Simulation summary

[one-shot HSE06 on r2SCAN+rVV10 orbitals and geometries] free-standing (001) slab of monoclinic (P21/c) Hf₀.₅Zr₀.₅O₂ with 6 cation layers, alternate-plane Hf/Zr ordering, 2×1 lateral supercell, bare surfaces (remark: this method missed its lab check; the k-mesh can miss a band edge): ionisation energy I from bulk E_v at the face with higher E_vac = 9.01 eV, bulk-referenced IP of the surface with the lower vacuum energy = 8.53 eV
[one-shot HSE06 on r2SCAN+rVV10 orbitals and geometries] a free-standing (100) film of 6 cation layers cut from polar orthorhombic (Pca21) HfO2, polar axis c, 1×2 cell, bare (remark: not checked against measurements; the k-mesh can miss a band edge): E_vac − E_VBM averaged over both surfaces = 8.43 eV, electron affinity χ (two-surface average) = 2.91 eV, calculated band gap (counting any surface states) = 5.5 eV
[r2SCAN+rVV10] free-standing (101) slab of polar orthorhombic (Pca21) ZrO₂ with 8 cation layers, polarization axis c, -1.5% applied biaxial strain, 1 OH⁻ bound to the positively poled surface and as many H⁺ to the negatively poled one per 36 Å² cell (remark: not checked against measurements; sensitive to the arrangement of H; the k-mesh can miss a band edge): ionisation energy of the positively polarised face = 6.09 eV, ionisation energy at the polarisation's negative face = 6.12 eV, depth of the conduction band minimum below the vacuum level of the positive polar face = 2.09 eV, electron affinity (EA) on the face with negative polarisation charge = 2.13 eV, calculated band gap (counting any surface states) = 4.0 eV